Calculations on TlRuF6 [R-3m] with HSE06 yield a V/N of 18 Å³/atom.

With r²SCAN+SOC, we obtain for GaCu2Y2 [C2/c] (remark: doubtful: it includes the strain energy of another functional's geometry) a formation energy of -0.4 eV/atom.

With r2SCAN, we obtain for Zn3HfMg2 [P4/mmm] a formation energy of -0.1 eV/atom.

With LDA, we obtain for VTiHf2O8 [Imm2] a calculated band gap of 0.0 eV.